Calculated properties

Crystal & Space group & System & Theory & Remark & Result \\
\hline
Heusler Ru$_{2}$CrGe (110) surface & - & outermost layer Ru$_{2}$CrGe, subsurface Ru$_{2}$CrGe & DFT-r2SCAN & - & outward relaxation of surface Ru atoms relative to the slab center -0.11 angstrom; outward relaxation of surface Ge atoms relative to the slab center 0.09 angstrom; outward relaxation of surface Cr atoms relative to the slab center 0.00 angstrom \\
BaMoO$_{3}$(SeO$_{3}$) & P2$_{1}$/c & (11-1) surface plane, outermost layer O, subsurface BaOSe and O, from the bulk band edges & DFT-r2SCAN & - & E$_{vac}$ − E$_{CBM}$ 3.13 eV \\
La$_{2}$Ag$_{2}$O$_{2}$TeSe & P4mm & Vac$_\text{La}$, site at 0 0 0.36, multiplicity 1, Wyckoff letter a & r²SCAN with HSE06 band edges & - & ε(-/0) − E$_{v}$ 0.03 eV; E$_{c}$ − ε(-/0) 2.02 eV; ε(2-/-) − E$_{v}$ 0.10 eV; E$_{c}$ − ε(2-/-) 1.95 eV; ε(3-/2-) − E$_{v}$ 0.22 eV; E$_{c}$ − ε(3-/2-) 1.83 eV \\
Al2O3 & - & Cl migration by the vacancy mechanism, θ-phase, on O's site, paired with a vacancy of O, charge +1 & DFT-r2SCAN & At the highest saddle the closed shell isn't the lowest electronic state; this method missed its lab check & [0 1 0] migration barrier 4.58 eV \\
Ba$_{2}$CaV$_{2}$O$_{8}$ (01-12) surface & R-3m & outermost layer O, subsurface Ba, from the bulk band edges & DFT-HSE06 & - & ionization energy 7.40 eV \\
polar orthorhombic ZrO$_{2}$ & - & Au$_\text{Zr}$ & r²SCAN with HSE06 band edges & - & FWHM at 300 K of the luminescence from hole capture by a centre of charge -2 0.64 eV \\
YCoGa & Pnma & Vac$_\text{Co}$[0], Co-rich regime & DFT-r2SCAN & - & energy of formation with atoms fixed at their unrelaxed positions 0.71 eV; ΔM$_{tot}$ 1.4 μ_B \\
brannerite-type ZnV$_{2}$O$_{6}$ & - & F$_\text{O}$, 4i Wyckoff site with reduced coordinates (0.35, 0, 0.89) & r²SCAN with HSE06 band edges & - & ε(0/+) − E$_{v}$ 2.37 eV; E$_{c}$ − ε(0/+) 1.44 eV \\
(Ag$_{0.875}$Cu$_{0.125}$)$_{2}$ZnSiS$_{4}$ & Pc & disordered solid solution & DFT-r2SCAN & - & ΔH$_{mix}$ 4.9 meV/atom; interaction parameter Ω 0.181 eV per shared site; crystal density 4.33 g/cm3; V/V$_{Vegard}$ − 1 -0.1 % \\
Ca$_{5}$Ge$_{3}$O$_{11}$ & P-1 & Ca$_\text{i}$ & r²SCAN with HSE06 band edges & further charges may be stable & ε(0/2+) − E$_{v}$ 3.65 eV; E$_{c}$ − ε(0/2+) 1.54 eV \\
C$_{7}$H$_{5}$N$_{4}$Tl & C2/c & - & r²SCAN+rVV10 & - & exfoliation energy 12.4 meV/Å²; energy per atom required to isolate a layer from the bulk 9 meV/atom; monolayer ionization energy 5.24 eV \\
Lu$_{2}$Ru$_{1.75}$Sn$_{0.25}$O$_{7}$ & Fd-3m & disordered solid solution & DFT-r2SCAN & - & mean absolute spin magnetic moment within Ru atomic spheres 1.18 μ_B \\